According to RPA@r2SCAN, Fe₃CoN₄ [P4̄3m] has a CoN–FeN mixing energy (F4̄3m endmembers as reference) of -20.66 meV/atom.